Computed values

At the r2SCAN ΔSCF on r2SCAN+rVV10 geometries level, an F atom (bonded to C) of intact adsorbed CF on clean CoSi₂(111) surface with Si–Co–Si trilayer termination (adsorbate coverage of 0.91 per nm²) (remark: its lab check passed, but had no case like this; at best metastable, as a reacted form is lower; a bond of the surface opens) shows a F 1s core-level binding energy relative to EF (calibrated against one experimental peak) of 684.80 eV.

According to rev-vdW-DF2//r2SCAN+rVV10, the etch step F2(g) → F (on a further Ge) + F (on the site's own Ge), with none of the surface's bonds parted (the first reaction of F2 near the Ge-Si dimer bond of (*Ge)2(*SiF)GeF) on Si₀.₅Ge₀.₅(100) (2×1) reconstruction with one F on each atom of the dimers (1.22 nm² slab cell) (remark: not checked against measurements; a structure isn't fully relaxed; its electronic state is in doubt; one random arrangement of the alloy) has a reaction energy relative to the separated reactants of -4.26 eV.

At the RPBE level, C (carbon) (No. 227) (under uniaxial tension along [110], all other stress components relaxed) (remark: past the first instability in r2SCAN) shows a true stress in tension at 20% strain of 108.8 GPa, a true stress in tension at 22.5% strain of 110.7 GPa, a true stress in tension at 25% strain of 110.7 GPa, a true stress in tension at 27.5% strain of 108.9 GPa and a true stress in tension at 30% strain of 104.9 GPa.

According to ωB97M-V//r2SCAN+rVV10, Hf(NMe2)4 adsorbed on hydroxylated wurtzite ZnO(10-10), with 3.0 terminal OH, 3.0 bridging OH and 3.0 H2O per nm² (coverage 0.75 per nm², reacted: HfC8H25N4 (with H from the surface, on O)) (remark: not checked against measurements; other products may be lower) has an energy change on reactive adsorption of the gas-phase molecule (negative if exothermic) of -2.47 eV.